compound  symmetry  system  theory  result
Hf3SnN2  P63/mmc, hexagonal  (0001) slab, slab: large  learned potential, on a structure that it relaxed and DFT didn't  adsorption energy of CO by a learned potential, on a structure that it relaxed and DFT didn't -3.25 eV
Ti8Ir4PtAu3Zn2  Amm2, orthorhombic  (001) slab, slab: large  learned potential, on a structure that it relaxed and DFT didn't  adsorption energy of CO by a learned potential, on a structure that it relaxed and DFT didn't -0.51 eV; adsorption energy of H2O by a learned potential, on a structure that it relaxed and DFT didn't -0.22 eV; adsorption energy of CO less that of H2O by a learned potential, on a structure that it relaxed and DFT didn't -0.29 eV
TiTaAl2  P4/mmm, tetragonal  (100) slab  learned potential, on a structure that it relaxed and DFT didn't  adsorption energy of CO by a learned potential, on a structure that it relaxed and DFT didn't -1.64 eV
MgTiON  P4/nmm, tetragonal  (001) slab, slab: large  learned potential, on a structure that it relaxed and DFT didn't  adsorption energy of CO by a learned potential, on a structure that it relaxed and DFT didn't -0.58 eV
WAl3  C2/m, monoclinic  (010) slab, slab: large  learned potential, on a structure that it relaxed and DFT didn't  adsorption energy of CO by a learned potential, on a structure that it relaxed and DFT didn't -0.78 eV
Rh15Pt8Sn5  R-3m, rhombohedral  (0001) slab  learned potential, on a structure that it relaxed and DFT didn't  adsorption energy of CO by a learned potential, on a structure that it relaxed and DFT didn't -1.17 eV
TiRh3Al2  Cmmm, orthorhombic  (001) slab  learned potential, on a structure that it relaxed and DFT didn't  adsorption energy of CO by a learned potential, on a structure that it relaxed and DFT didn't -0.99 eV
HfNbC2  P4/nmm, tetragonal  (110) slab  learned potential, on a structure that it relaxed and DFT didn't  adsorption energy of CO by a learned potential, on a structure that it relaxed and DFT didn't -0.66 eV
Pt2SnGe2  P63/mmc, hexagonal  (10-10) slab  learned potential, on a structure that it relaxed and DFT didn't  adsorption energy of CO by a learned potential, on a structure that it relaxed and DFT didn't -0.51 eV
ordered NiGe0.5Si1.5  R3m, rhombohedral  (0001) slab  learned potential, on a structure that it relaxed and DFT didn't  adsorption energy of CO by a learned potential, on a structure that it relaxed and DFT didn't -0.11 eV
platinum digermanide  Fm-3m, cubic  (111) slab  learned potential, on a structure that it relaxed and DFT didn't  adsorption energy of CO by a learned potential, on a structure that it relaxed and DFT didn't -0.12 eV
PdPtGa2Al  P3m1, trigonal  (0001) slab  learned potential, on a structure that it relaxed and DFT didn't  adsorption energy of CO by a learned potential, on a structure that it relaxed and DFT didn't -0.27 eV
Ru3B  P-3m1, trigonal  (0001) slab  learned potential, on a structure that it relaxed and DFT didn't  adsorption energy of CO by a learned potential, on a structure that it relaxed and DFT didn't -1.85 eV
ThCr2Si2-type YIr2Si2  -  (001) slab  learned potential, on a structure that it relaxed and DFT didn't  adsorption energy of CO by a learned potential, on a structure that it relaxed and DFT didn't -1.38 eV
NiIrSb2  P-3m1, trigonal  (10-10) slab  learned potential, on a structure that it relaxed and DFT didn't  adsorption energy of CO by a learned potential, on a structure that it relaxed and DFT didn't -1.28 eV
Ru3Zn  Pbcm  (100) surface  learned potential, on a structure that it relaxed and DFT didn't  adsorption energy of CO by a learned potential, on a structure that it relaxed and DFT didn't -1.00 eV